AM05 run on Zr2TaN3 (P-3m1) finished: density of states within about 0.2 eV of the Fermi level = 0.371 states/eV per atom